Calculated properties

Task: estimate the r²SCAN+rVV10 result for LaGaTe2 in R-3m, #166.
Answer: ΔHf -1.13 eV/atom

Q: What does DFT (r2SCAN) give for TlY(BO3)2 in R-3, #148?
A: The ΔHf is -2.53 eV/atom.

Q: What does r²SCAN+U+rVV10 give for NiMn2Cl6 in C2/m, #12?
A: The ΔHf is -1.43 eV/atom.

Task: estimate the r²SCAN+U result for Li4MnNbW2O12 in P1.
Answer: ΔHf -2.41 eV/atom

Task: estimate the r²SCAN+rVV10 result for PbErInCl6 in P-31c, #163.
Answer: ΔHf -1.87 eV/atom

Task: estimate the DFT (r2SCAN) result for Ca4Pd2Al3 in C2/m, #12.
Answer: ΔHf -0.53 eV/atom

Q: What does DFT (r2SCAN) give for GaZrSbO6 in P42nm, #102?
A: The ΔHf is -2.40 eV/atom.

Q: What does DFT (r2SCAN) give for Cu4Au2Ga in Cmmm, #65?
A: The ΔHf is -0.02 eV/atom.

Task: estimate the r²SCAN+rVV10 result for Cs2PtP2 in Cmcm, #63.
Answer: ΔHf -0.68 eV/atom

Q: What does r²SCAN+U give for Sr2TiTaO6 in P-1, #2?
A: The ΔHf is -3.41 eV/atom.

Task: estimate the r²SCAN+rVV10 result for Cs2CeHg2S5 in P2/c, #13.
Answer: ΔHf -1.23 eV/atom

Task: estimate the DFT (r2SCAN) result for AuSc2NpO8 in C2/m, #12.
Answer: ΔHf -2.59 eV/atom